Simulation summary

Calculations on zinc solute at the Σ11[1-10](332) symmetrical tilt grain boundary in face-centered cubic copper (Cu substitutional site, 1.1 Å off the boundary plane, 1 solute/1.20 nm²) with DFT-r2SCAN (remark: this method missed its lab check) yield a segregation energy ΔE_seg from a bulk Cu substitutional site (negative if bound) of -0.07 eV.